{"formula": "amorphous HfO₂ film with TiN(001) top and bottom electrodes", "case": "Ti atom (bonded to 6 N at 2.08 to 2.37 Å; bonded to the added N; in the electrode's outer plane) at N on O's site (2.4 Å into the amorphous HfO2 from the electrode's outer plane) in a stack", "xc": "LAK ΔSCF on r²SCAN geometries", "remark": "atoms' shifts narrowly missed their lab check; one small model of the interface; the stack has a lower, rebuilt form; includes a wider rearrangement of the stack", "XPS binding-energy shift of Ti 2p from the same atom's defect-free value [eV]": -0.12}